First-principles data

| Crystal | Symmetry | Case | experiment | Theory | Theoretical minimum vertical band gap [eV] |
|---|---|---|---|---|---|
| chalcopyrite magnesium silicon phosphide | I-42d, No. 122 | +2% strain applied along the [100] axis | unstrained MgSiP2 (chalcopyrite, I-42d): band gap 2.03 eV (298 K, pseudodirect, E perpendicular to c, photoconductivity) | M06-SX | 1.909 |